{"formula": "LuAlTa2O8", "sg": "P2/m", "xc": "hybrid DFT (HSE06)", "mean distance from the Lu site to its 6 nearest neighbours [Å]": 2.194}
{"formula": "lutetium pyrosilicate", "sg": "C2/m", "xc": "DFT (r2SCAN)", "mean distance from the Lu site to its 6 nearest neighbours [Å]": 2.225}
{"formula": "lutetium orthovanadate", "sg": "P2/c", "xc": "DFT-PBEsol", "mean distance from the Lu site to its 6 nearest neighbours [Å]": 2.270}
{"formula": "lutetium hafnate", "sg": "C2/m", "xc": "hybrid DFT (HSE06)", "mean distance from the Lu site to its 6 nearest neighbours [Å]": 2.253}
{"formula": "lutetium(III) telluride", "sg": "P21/m", "xc": "DFT (r2SCAN)", "mean distance from the Lu site to its 6 nearest neighbours [Å]": 3.043}
{"formula": "GaInLu4N6", "sg": "P2/m", "xc": "hybrid DFT (HSE06)", "mean distance from the Lu site to its 6 nearest neighbours [Å]": 2.351}